Within r2SCAN+D3(BJ), a Ca-on-Ba substitution in KBa2AsBr2 [Amm2] (1 out of 8) (remark: doubtful: it includes the strain energy of another functional's geometry) is found to have a substitution energy of 0.40 eV.

The (110) facet of RuIr [P4/mmm] (t_film = 9.5 Å) was studied in GGA-PBEsol, where its surface energy equals 3.55 J/m2.

Within PBEsol+D3(BJ), an atomically thin sheet of BiSb3Te3Se3 is found to have an ionization energy of 4.67 eV.

Within r2SCAN meta-GGA, the (0001) facet of alpha-quartz BeF2 (t_film = 7.0 Å) is found to have a mean distance to the nearest neighbour of 1.488 Å, a distance between the film's outermost nuclei of 6.115 Å and a shortest distance between two atoms of 1.401 Å.